Computed values

Formula	Symmetry	Method	ρ(300 K) [μΩ·cm]
hexagonal Ge1 In1 N2 Ta4	P-6m2	r2SCAN meta-GGA	68